We ran DFT-LDA on Nb-site Bi in a sheet of NbS2 (1 in every 12 substituted) (remark: doubtful: it includes the strain energy of another functional's geometry) and found that its substitution energy is 3.98 eV.

When WRuNi2(100) (No. 139) (7.3 Å thick) is calculated with optPBE-vdW, the calculated band gap is 0.00 eV.

When a neutral N vacancy (next to 1 Ca, 3 Y and 2 Zr) in CaY3Zr2N6 (C2/m) (36-atom cell) is calculated with DFT (PBEsol), the density of states within about 0.4 eV of the Fermi level is 0.184 states/eV per atom.

We ran HSE12s on La4Sn2O(100) (No. 139) (7.2 Å thick) and found that its density of states within about 0.2 eV of the Fermi level is 1.060 states/eV per atom.

When the (010) surface of K3Na2I5 (Immm) (6.8 Å film) is calculated with hybrid DFT (HSE06), the surface energy is 0.08 J/m2.

We ran DFT (r2SCAN) on ThRh2B2C(100) (No. 139) (5.8 Å thick) and found that its work function is 4.11 eV.

We ran WC on TiSiC2(11-20) (No. 156) (6.5 Å thick) (remark: doubtful: it includes the strain energy of another functional's geometry) and found that its surface energy is 2.18 J/m2.

When Fe5As4 (No. 44) is calculated with DFT (PBEsol), the calculated band gap is 0.00 eV.